Within r²SCAN + harmonic transition-state theory, a defect-free Hf-O bonding site near the interface of an a-HfO2 film on a-SiO2 (model 2) (0.9 Å into the amorphous HfO2 from interface 1, total charge 0, reaction: among the atoms of Hf-O + H2, a step that breaks Hf-O and H-H and forms Hf-O, Hf-H, Hf-O and O-H) (remark: one path at one site in one model; a more direct path may be much lower; may include a change elsewhere in the stack; the end differs between HSE06 and r2SCAN; only H's modes are counted; no tunnelling; not checked against measurements) is found to have a kH/kD for the reverse reaction at 125 °C of 1.5 and a kH/kD for the reverse reaction at 400 °C of 1.5.